Calculated properties

r²SCAN gives Al3 V2 [P4/m] a shear modulus μ of 84 GPa and a modulus of elasticity in tension of 210 GPa.